Formula	System	Method	Remark	Mean bond length of F bound to 3 cations (inside the film) [Å]	Mean Bader charge of F bound to 3 cations (inside the film) [e]
a free-standing (111) film of 5 cation layers cut from monoclinic (P21/c) ZrO2	with 4 × (O replaced by 2 F) on each face per 49 Å² cell	r2SCAN+rVV10	not checked against measurements	2.29	-0.80